ZnNbO3F (C2/m) / r²SCAN with spin–orbit coupling / valence-band spin splitting 0.00 meV / valence-band linear Rashba/Dresselhaus spin-splitting coefficient 0.00 eV Å / spin splitting of the conduction band 0.00 meV / spin-splitting coefficient αCB 0.00 eV Å